Computed values

Q: What does r²SCAN give for SnCoGe (space group #216)?
A: The cell length a is 5.891 Å, the density ρ is 8.132 g cm⁻³ and the average nearest-neighbor distance is 2.551 Å.

Q: What does r²SCAN+D4 give for InAl3P3As (space group Pmm2)?
A: The wavenumber of the lowest-lying optical phonon at the Brillouin zone centre (negative if imaginary) is 75.14 cm-1, the average high-frequency dielectric constant is 8.016 and the directionally averaged long-wavelength refractive index is 2.831.

Task: estimate the rev-vdW-DF2 result for TiMoSe3Te (space group #156).
Answer: elastic stiffness coefficient c33 47.52 GPa, elastic stiffness coefficient c44 8.91 GPa and Poisson's ratio ν_H in the Hill approximation 0.278

Q: What does HSEsol give for NaLiCdO2 (space group C2/m)?
A: The incompressibility is 58 GPa.

Q: What does GGA-PBEsol give for PtZnAg2 (space group #99)?
A: The mean atomic volume is 15 A^3/atom.

Q: What does r²SCAN give for barium indium oxide (space group #123)?
A: The CBM effective mass is 0.22 m_0.

Task: estimate the GGA-PBEsol result for ordered InSb0.25P0.75 (space group #8).
Answer: isotropic shear modulus μ (Hill approximation) 27.19 GPa, aggregate Young's modulus Y (VRH) 70.51 GPa, maximum phonon frequency at Γ (simulation cell) 307.9 cm-1, mixing energy relative to InSb and InP in the P63mc structure 42.10 meV per atom, Poisson's ratio ν_H in the Hill approximation 0.297 and empirical Vickers hardness estimate 4.105 GPa

Task: estimate the r²SCAN result for V2PtSi2 (space group #71) (on the lattice of V2NiSi2).
Answer: computed band-gap energy 0.0 eV